1. Ga_Si point defect close to the interface of amorphous SiO2 on amorphous InGaZnO4, 1.0 Å into the amorphous SiO2 from interface 2, at a site bonded to 4 O: TASK (remark: one site in one model; one charge is only metastable; the same calculation in HSE06 missed its lab check) thermodynamic charge-state transition energy (0/-1) measured from the valence band top of amorphous InGaZnO4 -0.33 eV